crystal; system; method; remark; result
SiH3SiH2 adsorbed on the Si-terminated HfSi(210) surface (b < c < a); -; optB88-vdW//rev-vdW-DF2; the same calculation in rev-vdW-DF2 missed its lab check; formation energy (against SiH4(g) and H2(g)) -1.67 eV
SiHCl2 adsorbed on the Mo(321) surface; -; RPBE//rev-vdW-DF2; the same calculation in rev-vdW-DF2 missed its lab check; formation energy (against HCl(g), SiH4(g) and H2(g)) -3.29 eV
AlHCl adsorbed on the Ir(111) surface; -; rev-vdW-DF2; "this method missed its lab check; a bond is so stretched that an adsorbate may be little more than its pieces"; formation energy (against Al(s) and HCl(g)) -3.75 eV
CCH2CHC adsorbed on Ru(0001) precovered with 2.0 CN per nm²; 1.02 nm² cell; RPBE//rev-vdW-DF2; the same calculation in rev-vdW-DF2 missed its lab check on clean surfaces; "formation energy (against CH4(g) and H2(g)) 4.71 eV; change in adsorption energy from the clean surface (positive if weaker) 0.09 eV"
adsorbed Al(CH2CHCH2)Cl on Al/Co-terminated CoAl(110); -; r2SCAN+rVV10//rev-vdW-DF2; "the same calculation in rev-vdW-DF2 missed its lab check; the slab's lower magnetic state isn't used"; formation energy (against Al(s), CH4(g), HCl(g) and H2(g)) -0.41 eV
adsorbed BN on Al/Ni-terminated NiAl(110); -; optB88-vdW//rev-vdW-DF2; the same calculation in rev-vdW-DF2 missed its lab check; formation energy (against BH3(g), NH3(g) and H2(g)) -0.64 eV
interstitial F in amorphous In-Zn oxide (In:Zn = 1:5); at a site where it rests at charge -1 as a fluoride ion, with F bonded to Zn at 1.95 Å, Zn at 2.04 Å, Zn at 2.10 Å, Fermi level at the conduction band minimum, against ½F2; HISS; "a learned potential made the glass; not checked against measurements; one site in one model"; formation energy (charge -1) -3.26 eV
self-trapped-hole peroxide state (q = +2) in low-density amorphous InGaZnO4 (ρ = 5.53 g/cm³); in a few-Å radius around an O site at the VB edge (original nearest neighbors Ga 1.83 Å, Zn 1.90 Å, Zn 1.91 Å), EF at the CB edge, perfect film as reference; DD-PBE0; "a learned potential made the glass; not checked against measurements, and a related check on crystals missed; one site in one model"; formation energy (charge +2) 5.04 eV
CHCC adsorbed on the Rh(211) surface; -; rev-vdW-DF2; this method missed its lab check; formation energy (against CH4(g) and H2(g)) 3.36 eV
CH3N(CH3)CH2CH(O)N(CH3)CH3 adsorbed on the Co(0001) surface; -; optB88-vdW//rev-vdW-DF2; the same calculation in rev-vdW-DF2 missed its lab check; formation energy (against CH4(g), NH3(g), H2O(g) and H2(g)) 4.35 eV
interstitial O in amorphous Ga-Zn oxide (Ga:Zn = 1:1); at a site where it rests at charge 0 as a peroxide ion, with O bonded to Zn at 1.99 Å, Ga at 2.01 Å, and O bonded to Ga at 1.89 Å, Fermi level at the conduction band minimum, against ½O2; HSE06; "a learned potential made the glass; not checked against measurements, and a related check on crystals missed; one site in one model; includes a lasting rearrangement of the glass"; formation energy (charge -2) -1.67 eV